First-principles data

crystal; symmetry; system; method; remark; result
amorphous MgAl2O4; -; one H2O molecule, at one cell's lowest site, centred 2.02 Å from the nearest atom of the undisturbed glass, closest contact H to O 1.50 Å; r²SCAN+rVV10; "not checked against measurements; a learned potential made the glass; bonds of the glass change; for the intact gas, which may also react with the glass"; "solution energy (relative to the free gas, negative if bound) -1.29 eV; ZPE correction to the solution energy 0.11 eV"
molybdenum monocarbide; #187; point defect Sn_i; PBEsol on r²SCAN geometries; "not checked against measurements; it pushes an atom of C off its site"; solution energy of Sn relative to bulk Sn 11.17 eV
trinickel silicide; #221; Cl bound to the Ni vacancy, 4 Ni and 4 Si around the Cl atom, energy to form the vacancy counted, Cl2 gas as the Cl source, removed Ni placed in a pure Ni reservoir; r²SCAN+rVV10 on rescaled r²SCAN geometries; not checked against measurements; "solution energy without ZPE correction 3.89 eV; ΔE_sol (with r2SCAN ZPE correction) 3.93 eV"
OsAl; #221; point defect Br_i, lowest-energy site, Br coordinated by 2 Al and 4 Os, Br from HBr with H2 as by-product; r2SCAN meta-GGA; "not checked against measurements; the small cell strains the interstitial, raising its energy"; "solution energy without ZPE correction 8.85 eV; ZPE-corrected solution energy 8.87 eV"